Simulation summary

DFT (r2SCAN) predicts that monoclinic C₃Nb₂Ti₂ in C2/m has an elastic shear modulus of 135 GPa and a Young modulus of 336 GPa.
r²SCAN+rVV10 gives orthorhombic AlLiNa₂P₂ in Ibam an elastic shear modulus of 29 GPa and a Young modulus of 71 GPa.